Calculated properties

diamond-cubic Ge in Fd-3m, W_{Ge}, chemical potentials referenced to the elemental phases by r2SCAN with HSE06 band edges (remark: an unsure finite-size correction; not checked against measurements) => formation energy for E_F in the middle of the band gap 3.43 eV, defect charge state q (E_F at midgap) 0.00 e
dried amorphous SiO2 surface with strained, exposed Si and a free OH density of 1.4 nm⁻², C atom (bonded to 3 H and C; one of 3 alike) of intact adsorbed NEt3, surface concentration Γ = 0.69 nm⁻² by r2SCAN+rVV10 (remark: one small patch, and a learned potential made the glass; the surface is metastable, as it has a lower form) => internuclear distance of the carbon-hydrogen bond 1.09 angstrom, bond length d(C-C) 1.52 angstrom, vertical position with respect to the top non-H surface atom prior to adsorption -0.2 angstrom
amorphous InGaZnO4 of low density (5.53 g/cm³), O atom (bonded to 3 In and 1 Ga; 2.72 Å from the defect) at an O vacancy (charge +2; the missing O was bonded to 2 Ga and 3 Zn; nearest metals Zn at 2.1 Å, Ga at 2.2 Å, Zn at 2.4 Å, Zn at 2.4 Å and Ga at 2.8 Å) by LAK on r2SCAN geometries (remark: such values missed their lab check; a learned potential made the glass; includes a lasting rearrangement of the glass) => ¹⁷O NMR quadrupolar coupling parameter C_Q -2.84 MHz
reaction AlCpCl* → Al(Cp)* + Cl* on Al-terminated θ-CuAl2(001) by rev-vdW-DF2 => length of the breaking Al-Cl bond in the transition state 2.59 angstrom, transition-state imaginary-mode wavenumber with immobile slab atoms, sign dropped 48 cm-1, ZPE correction to E_a,fwd -0.07 eV
transfer of one N(CH3)2 ligand from adsorbed Al(N(CH3)2)2Br to the Al/Sc-terminated Al3Sc(111) surface to leave adsorbed Al(N(CH3)2)Br by r2SCAN+rVV10//rev-vdW-DF2 (remark: the same calculation in rev-vdW-DF2 missed its lab check) => E_a from the adsorbed reactant 0.68 eV, transition-state energy referenced to the vapor-phase reactant -1.57 eV
CH3CHCH2* → CH3CHCH* + H* on the Al-terminated RuAl(100) surface by rev-vdW-DF2 (remark: this method missed its lab check) => E_a from the adsorbed reactant 1.16 eV, transition-state energy referenced to the vapor-phase reactant 0.29 eV
diamond cubic Si, Hf_{i}, charge 0, spin 1, about C3v symmetry, nucleus: Si with 4 Si at 2.35 to 2.36 Å, 5.95 Å from the atom with the most spin, mean of 6 alike by DD-PBE0 on HSE06 geometries (remark: the ground state is unsure; sensitive to the k-mesh; the isotropic part lacks core polarization) => isotropic hyperfine constant a(²⁹Si) -7.07 MHz, ²⁹Si anisotropic hyperfine parameter b (with A∥ = a + 2b) -0.41 MHz
isolated slab with 4 metal-atom layers built from bulk non-polar Pbcn HfO2 in the (111) orientation, orientation given in the axes of a 4.9 × 5.7 × 5.2 Å cell, both faces clean by r2SCAN+rVV10 (remark: not checked against measurements; it may have no barrier to the lower form; only metastable; the k-mesh can miss a band edge) => E_ea relative to the bulk conduction-band edge (mean of both sides) 2.47 eV
hexagonal Ru in P6_3/mmc, under uniaxial tension along [2-1-10], all other stress components relaxed by DFT-PBEsol => tensile Cauchy stress σ at a strain of 1% 5.03 GPa, tensile Cauchy stress σ at a strain of 2.5% 11.8 GPa, tensile Cauchy stress σ at a strain of 5% 21.0 GPa, tensile Cauchy stress σ at a strain of 7.5% 27.4 GPa, tensile Cauchy stress σ at a strain of 10% 31.2 GPa, tensile Cauchy stress σ at a strain of 12.5% 32.1 GPa
La-substituted wurtzite Al0.75Sc0.25N (16.7% cation-site substitution), single-domain (0001) epitaxial film, -2% biaxial strain, alloy modeled by one Al28Sc12La8N48 SQS by DFT (r2SCAN) (remark: not checked against measurements) => C11 225 GPa, C12 135 GPa, C13 114 GPa, C33 246 GPa, C44 55 GPa
amorphous Al2O3 with 7.2 OH per nm², reaction [C2H5O]* + Mo(PhEt)2 → [C2H5O]Mo(PhEt)* + PhEt (Mo(PhEt)2 = bis(ethylbenzene)molybdenum) at a full inhibitor layer of ethanol (bound by EtOH + OH* → C2H5O* + H2O; 5.4 per nm²), less one molecule per cell,, 1.11 nm² cell, gas at 10 Pa by transition-state theory on r2SCAN+rVV10 (remark: not checked against measurements; crowded by its periodic images; from a constrained structure, not a true saddle; one patch of a glass that a learned potential made; the slab has a lower form; the top may be a constrained point on the way into the layer; with estimated vibrations) => Arrhenius activation energy of the surface reaction starting from the adsorbed state at 250 °C 3.01 eV, base-10 logarithm of the Arrhenius A factor for reaction from the adsorbed precursor state in s⁻¹ at 250 °C 12.2, lg(k/s⁻¹) for the reaction starting from the adsorbed state, 250 °C -16.8
monoclinic (P21/c) ZrO2 supercell with 6.25 Y atoms per 100 cation sites and 1.56 compensating vacancies per 100 O sites, with the dopants filling consecutive cation planes stacked along [001] of the polar phase, Zr30Y2O63 supercell, cell shape and volume relaxed to zero stress by r2SCAN+rVV10 => mean BEC of Y 3.95 e, mean BEC of Zr 5.26 e, mean BEC of O -2.63 e
gas-phase dissociative electron attachment e⁻ + Si(nPr)(OMe) → Si(nPr)⁻ + OCH3 by ωB97M-V//ωB97X-D3(BJ) (remark: not checked against measurements) => thermochemical threshold at 0 K 3.95 eV
3C-SiC, Nb_{Si}, defect charge of +1 by hybrid DFT (HSE06) (remark: from a small supercell, whose images affect the defect strongly) => onsite force constant Φ_ii of the niobium atom along any direction 30.7 eV/Å²
the reaction Ta(N(CH3)2)3N* → Ta(N(CH3)2)3* + N* on N-terminated ε-TaN(10-11) by r2SCAN+rVV10//rev-vdW-DF2 (remark: the same calculation in rev-vdW-DF2 missed its lab check; a lower path, on which other bonds change too, may exist) => E_a from the adsorbed reactant 2.27 eV
Se adatom on a freestanding InSe monolayer by hybrid DFT (HSE06) (remark: the same atoms are lower as another defect; not checked against measurements) => E^f[X^0] with μ_Se fixed at bulk elemental Se 1.21 eV, E_form of the neutral defect, In-rich 2.50 eV, E_form of the neutral defect, Se-rich 1.21 eV